NiMnCr₂O₆ [R3] by GGA-PBE → mean atomic volume 9.7 Å^3/atom